formula  system  theory  remark  core-electron binding energy shift ΔCEBE of In 3d from the In mean in the defect-free film [eV]
amorphous In-Ga-O with In:Ga = 2:1  In atom (with a share of the trapped electrons; neighbours O at 2.11, 2.16, 2.31 and 2.48 Å; nearest metal Ga at 2.65 Å; 1.61 Å from the defect) at an O vacancy holding one H (charge -1; as H on metal; the missing O was bonded to 2 In and 1 Ga; nearest metals In at 1.6 Å, Ga at 1.8 Å, In at 2.2 Å, In at 3.5 Å and In at 3.5 Å)  r2SCAN ΔSCF  not checked against measurements; a learned potential made the glass; it may ionize in a larger cell; metals trap two of the electrons, and in HSE06 such forms are almost never as stable as charge +1; without the cell's charged background, about 0.2 eV higher per unit of positive charge  -0.47
amorphous In-Ga-Zn oxide (In:Ga:Zn = 2:3:1)  In atom (with a share of the trapped electrons; neighbours O at 2.19, 2.19, 2.32 and 2.42 Å; nearest metal Ga at 2.59 Å; 1.88 Å from the defect) at an O vacancy (charge 0; the missing O was bonded to 2 In, 1 Ga and 1 Zn; nearest metals In at 1.9 Å, Ga at 2.2 Å, Zn at 2.4 Å, In at 2.8 Å and Ga at 3.5 Å)  r2SCAN ΔSCF  not checked against measurements; a learned potential made the glass  -0.19